antiperovskite CdNi3N, r²SCAN geometry; PBEsol; ρλ at constant λ: 13.8 ×10⁻¹⁶ Ω m²
reaction of the HF2⁻ anion with YCl2(H2O)–OY(OH)2(H2O) (model compound for Y2O3) that cleaves the Y–O linkage in water, 3 additional explicit H₂O, etchant at 1 mol L⁻¹, path starting with binding of the new group at the metal center; LC-ωPBE-D3(BJ)/SMD//B3LYP-D4 (remark: this method missed its lab check; the change with temperature is unreliable; the metal has fewer neighbors than in many solids, so may react far more easily than its film; the metal may hold too few waters; ωB97M-V's barriers on metals are below measured ones; forms with a further bridge, which can be much lower, were left out); log10 of the per-bond transition state theory rate in s⁻¹ at 80 °C in 1 M etchant: 5.7
O-deficient site (V_O) with added H close to the a-SiO2/a-InGaZnO4 interface, z = 2.2 Å into amorphous InGaZnO4, with z = 0 at interface 1; TASK (remark: one site in one model; a metastable level in HSE06; the glass itself may hold the carrier; the passivant doesn't stay bonded at the defect; includes a wider rearrangement of the stack; its depth differs with its charge; the same calculation in HSE06 missed its lab check); thermodynamic transition level ε(+2/+1) relative to the valence band maximum of amorphous InGaZnO4: 0.97 eV
F-transfer step from adsorbed CF2O to the Ir(111) surface, CF2O* → CFO* + F*; r²SCAN+rVV10//rev-vdW-DF2 (remark: not checked against measurements); reaction energy E_rxn, non-interacting separate adsorbates: -0.59 eV
ZrO2 in the polar orthorhombic (Pca2₁) phase with anion-site N (3.12%) and compensating vacancies on 1.56% of the O sites, epitaxial (111) film, in-plane biaxial strain of +2%, Zr32O61N2 supercell; r²SCAN+rVV10; theoretical density: 5.858 g/cc; effective polar phonon frequency: 286 cm⁻¹
OH⁻-mediated Si–O bond scission in aqueous SiF3-OSi(CH3)3 (a molecular model of a silylated oxide or low-dielectric-constant film), extra explicit waters: 3, etchant: 1 M, mechanism: associative; PBE0-D3(BJ)/SMD//B3LYP-D4 (remark: this method missed its lab check); product-complex free energy at 25 °C, referenced to the free reactants: -46.8 kJ mol⁻¹
S segregated to the coincidence interface between Ir(111) and TiN(001), 1 solute per 1.02 nm², 16:11 surface unit cell match, twist angle 4.3°, TiN strain 3.6% and 0.3%; r2SCAN (remark: not checked against measurements; an idealized interface, with no sites tried inside the TiN); ΔE_seg (free surface) for a solute moving from a bulk Ir substitutional site onto the TiN fracture surface, negative if bound: -3.40 eV
amorphous InGaZnO4 of low density (5.24 g/cm³), O atom (bonded to 1 Ga and 1 Zn; to 1 In, 1 Ga and 1 Zn without the defect; 2.34 Å from the defect) at interstitial H (charge -1; as a hydroxyl; nearest metals Ga at 2.5 Å, In at 2.8 Å, Zn at 3.1 Å, Ga at 3.2 Å and Zn at 5.4 Å); LAK on r²SCAN geometries (remark: such values missed their lab check; a learned potential made the glass; it may ionize in a larger cell; metals trap two of the electrons, and in HSE06 such forms are almost never as stable as charge +1; includes a lasting rearrangement of the glass); ¹⁷O quadrupolar coupling constant C_Q: 4.47 MHz